Calculated properties

We ran r2SCAN on BiInPd6 [P4/mmm, no. 123] and found that its real part of the relative permittivity at 633 nm is -6.5 and its imaginary part of the dielectric constant at a wavelength of 633 nm is 37.
We ran r2SCAN on Ba2GaMg3Sn4 [P-4m2, no. 115] and found that its real part of the relative permittivity at 633 nm is 6.2 and its imaginary part of the dielectric constant at a wavelength of 633 nm is 20.